- low-density amorphous InGaZnO4 (5.24 g/cm³), In atom (bonded to 5 O; 3.58 Å from the defect) at interstitial H (charge +1; as a hydroxyl; nearest metals Zn at 2.4 Å, Zn at 2.5 Å, In at 2.7 Å, Ga at 3.5 Å and In at 3.6 Å): HSE06 on r²SCAN geometries (remark: such values missed their lab check, which had only other elements; a learned potential made the glass) quadrupole coupling C_Q of ¹¹⁵In 342 MHz
- clean Si(001)-2×1 with +3.0% in-plane biaxial strain, reaction SiHCl3(g) → SiHCl2* + Cl* (dissociative adsorption; the two halves go to the two atoms of one dimer) at whichever two nearby dimer atoms give the lowest path (bare Si and bare Si), slab model with a 2.51 nm² lateral cell: transition-state theory on HSE06-D3(BJ)//r²SCAN+rVV10 (remark: r2SCAN+rVV10 missed its lab check on barriers; a barrierless path may exist) log10 of the rate of crossing the barrier in s⁻¹ (from the gas at 1 Torr, per free site, 400 °C) 3.6, log10 of the rate of crossing the barrier in s⁻¹ (from the gas at 1 Torr, per free site, 600 °C) 3.1, log10 of the rate of crossing the barrier in s⁻¹ (from the gas at 1 Torr, per free site, 800 °C) 2.8, log10 of the rate of crossing the barrier in s⁻¹ (from the gas at 1 Torr, per free site, 1000 °C) 2.6, log10 of the rate constant of crossing the barrier in s⁻¹ (from the adsorbed state, 400 °C) 11.3, log10 of the rate constant of crossing the barrier in s⁻¹ (from the adsorbed state, 600 °C) 11.4
- gas-phase ion-pair formation e⁻ + SiH2Et → SiH2⁻ + C2H5⁺ + e⁻: r²SCAN-D4//ωB97X-D3(BJ) (remark: not checked against measurements) thermochemical threshold energy at 0 K 9.62 eV
- zinc-blende GaP (space group F-43m), La on Ga's site, neutral: PBEsol (remark: from a small supercell, whose images affect the defect strongly; rough, as an atom is too loosely held to be harmonic) on-site force constant of La (in any direction) 9.3 eV/Å²
- SiCl2I2 adsorbed on the Si-terminated NbSi2(10-12) surface: optB88-vdW//rev-vdW-DF2 (remark: the same calculation in rev-vdW-DF2 missed its lab check) adsorption energy (negative if bound) -0.75 eV, formation energy (against HCl(g), SiH4(g), HI(g) and H2(g)) -3.70 eV
- Q³ α-cristobalite SiO2(101) surface (4.9 SiOH nm⁻²), band of the Zr-O stretch of O bonded to Hf and Zr (mixed with the skeletal bend at Hf bonded to five O; skeletal bend at Zr bonded to three Cl and two O; one mode per cell) at the reacting site after the step Hf-O-H* + ZrCl4 → Hf-O-ZrCl3* + HCl (earlier: HfCl4 binds at O-H and loses Cl as HCl, then H2O replaces the grafted group's Cl with OH, releasing HCl (three times)), computational cell 1.6 nm² in area: PBEsol (remark: such values missed their lab check in r2SCAN+rVV10; the product may have lower forms; less sure, as it couples to atoms that were held) harmonic wavenumber 614 cm-1
- germanium-doped rocksalt GaN, dopant site fraction 18.8%, compensating cation-vacancy site fraction 6.25%, relaxed lattice parameters and positions (zero stress), one Ga36Ge9N48 SQS, no configurational averaging: HSE06 on r²SCAN+rVV10 geometries (remark: not checked against measurements) highest filled level relative to the wurtzite phase's (aligned at the anions) -0.51 eV, lowest empty level relative to the wurtzite phase's (aligned at the anions) -0.86 eV
- NH2/NH-terminated β-Si3N4(0001) (6.0 NH2 nm⁻², 6.0 NH nm⁻²), reaction N-AlMeCl* + NH3 → N-AlCl(NH2)* + CH4 (co-reactant's ligand exchange; following N-H* + AlMe2Cl → N-AlMeCl* + CH4; the grafted Al is bonded to one N and two NH2 of the surface), slab model with a 1.50 nm² lateral cell: transition-state theory on r²SCAN+rVV10 (remark: this method missed its lab check on barriers) log10 of the rate of crossing the barrier in s⁻¹ (from the gas at 1 Torr, per free site, 100 °C) -9.9, log10 of the rate of crossing the barrier in s⁻¹ (from the gas at 1 Torr, per free site, 200 °C) -7.0, log10 of the rate of crossing the barrier in s⁻¹ (from the gas at 1 Torr, per free site, 300 °C) -5.2, log10 of the rate of crossing the barrier in s⁻¹ (from the gas at 1 Torr, per free site, 400 °C) -3.8, log10 of the rate constant of crossing the barrier in s⁻¹ (from the adsorbed state, 100 °C) -5.0, log10 of the rate constant of crossing the barrier in s⁻¹ (from the adsorbed state, 200 °C) -1.2
- structural model 2 of SiO2 on (111)-oriented Si, model's 125 Si atoms bonded to four Si in the Si in a stack: PBEsol on HSE06 geometries (remark: atoms' shifts narrowly missed their lab check; one small model of the interface; the frozen core made Si's shifts 12% too large in test molecules) mean initial-state Si 2p binding-energy shift (relative to the mean line inside the Si) -0.05 eV, lowest initial-state Si 2p binding-energy shift (relative to the mean line inside the Si) -0.62 eV, highest initial-state Si 2p binding-energy shift (relative to the mean line inside the Si) 0.19 eV
- H-covered Si(001)-2×1, reaction GeH2(g) + H* → GeH3* (insertion in a surface bond) at a surface Ge atom next to Ge, slab model with a 2.36 nm² lateral cell: r²SCAN+rVV10 Ge-Ge distance at the transition state (a bond that the reaction forms) 2.76 Å, Ge-H distance at the transition state (a bond that the reaction forms) 1.60 Å, Ge-H distance at the transition state (a bond that the reaction breaks) 1.96 Å, lower bound on the transition state's imaginary frequency 82 cm-1
- TiSi2 (space group Cmcm), O_i defect: r2SCAN (remark: not checked against measurements) formation energy relative to that of O's most stable site (extreme Ti-rich limit, where a native defect costs no energy) 1.28 eV, formation energy relative to that of O's most stable site (extreme Si-rich limit, where a native defect costs no energy) 1.22 eV, formation energy relative to that of O's most stable site (chemical potentials midway between their two extremes) 0.67 eV
- amorphous In-Ga-Zn oxide (In:Ga:Zn = 3:1:1), H atom (neighbours In at 1.79 Å (which has 4 O), In at 2.29 Å (3 O); nearest O at 2.71 and 2.71 Å) at an O vacancy holding one H (charge 0; as H on metal; the missing O was bonded to 4 In; nearest metals In at 2.1 Å, In at 2.1 Å, In at 2.6 Å, In at 2.6 Å and In at 2.9 Å): r2SCAN (remark: a learned potential made the glass; it may ionize in a larger cell; this form is never the stable one in HSE06) net s spin on the atom (in its PAW sphere) 0.009 electrons